DFT results

| Formula | Space group | Case | Theory | Remark | Result |
|---|---|---|---|---|---|
| low-density a-InGaZnO4 (ρ = 5.24 g/cm³) | - | O atom (bonded to 1 In and 2 Zn; to 1 In, 1 Ga and 2 Zn without the defect; 2.14 Å from the defect) at an O vacancy (charge 0; the missing O was bonded to 1 In, 1 Ga and 1 Zn; nearest metals Zn at 1.6 Å, Ga at 1.8 Å, In at 2.5 Å, Zn at 2.6 Å and In at 3.1 Å) | DFT (r2SCAN) | not checked against measurements; a learned potential made the glass; with the core hole its sign may differ | initial-state O 1s binding-energy shift (relative to its element's mean in the defect-free film) -0.31 eV; initial-state O 1s binding-energy shift (relative to the same atom without the defect) -0.82 eV |
| niobium (Nb) | Im-3m | O diffusing interstitially, at the highest-energy saddle point for 3D diffusion, O coordinated by 4 Nb | DFT (r2SCAN) | - | Bader charge of O -1.32 e; Bader volume of O 9.3 Å³ |